Si self-diffusion in bulk diamond-cubic Si (charge 0) was studied in r²SCAN (remark: not checked against measurements; not relaxed in its magnetic state), where its formation energy of the Si vacancy equals 4.06 eV.